According to Meep, on r2SCAN+U with the gap of HSE06, Cu2V2O7 (P21/c) (gap: HSE06, wavelength: 193, period: 100, width: 29, height: 150) has a WGP extinction ratio at 193 nm of 57.9 dB and a wire grid polarizer transmission (193 nm) of 30 %.

At the Meep, on r2SCAN+rVV10 with the gap of HSE06 level, Ag₂ZnI₄ (silver tetraiodozincate) (No. 82) shows a WGP extinction ratio at 193 nm of 37.7 dB and a wire grid polarizer transmission (193 nm) of 25 %.

At the Meep, on r2SCAN+U level, Nb₂Ni₄O₉ (No. 165) (gap: own, wavelength: 193, period: 100, width: 30, height: 150) shows a WGP extinction ratio at 193 nm of 29.7 dB and a wire grid polarizer transmission (193 nm) of 31 %.

At the Meep, on r2SCAN+rVV10 with the gap of HSE06 level, Pb10Hf3Sn7O30 (R3) shows a WGP extinction ratio at 193 nm of 55.0 dB and a wire grid polarizer transmission (193 nm) of 28 %.

At the Meep, on r2SCAN with the gap of HSE06 level, LiBa2ReN4 (P21/m) shows a WGP extinction ratio at 193 nm of 37.7 dB and a wire grid polarizer transmission (193 nm) of 28 %.

According to Meep, on r2SCAN with the gap of HSE06, AlGaS₂ (No. 15) has a WGP extinction ratio at 193 nm of 28.9 dB and a wire grid polarizer transmission (193 nm) of 27 %.

At the Meep, on r2SCAN with the gap of HSE06 level, Pt₂KSe₃ (No. 166) shows a WGP extinction ratio at 193 nm of 31.0 dB and a wire grid polarizer transmission (193 nm) of 27 %.

According to Meep, on r2SCAN, Co₂MgLa₆ (No. 71) has a WGP extinction ratio at 193 nm of 6.6 dB and a wire grid polarizer transmission (193 nm) of 23 %.